PbBi2Se4, two-dimensional structure by r2SCAN -> electron affinity 4.98 eV
BiVTe3, two-dimensional structure, using the BiSbTe3 cell parameters by LDA (remark: doubtful) -> electron affinity 4.32 eV
platinum disulfide (PtS2), two-dimensional structure by PBE -> electron affinity 4.63 eV
WSeTe, sheet, -1% biaxial strain in its plane by PBEsol (remark: doubtful) -> electron affinity 3.88 eV
PbBr2, sheet by LDA -> electron affinity 4.47 eV
Sc2SbAsSe3Te3, two-dimensional structure by PBE (remark: doubtful) -> electron affinity 4.09 eV
WMoSe4, two-dimensional structure, in-plane strain: +1%, biaxial by HSE06 -> electron affinity 3.83 eV
PbSnS2, two-dimensional structure by PBE (remark: doubtful) -> electron affinity 3.31 eV
In3GaSe4, two-dimensional structure, in-plane strain: +1%, biaxial by PBEsol (remark: doubtful) -> electron affinity 4.43 eV
WMoS4, two-dimensional structure by HSE06 -> electron affinity 4.11 eV
Sb4Se3Te3, two-dimensional structure, in-plane strain: +3%, biaxial by PBE+D3(BJ) (remark: doubtful) -> electron affinity 4.63 eV
ZrSSe, two-dimensional structure by HSE06 -> electron affinity 4.94 eV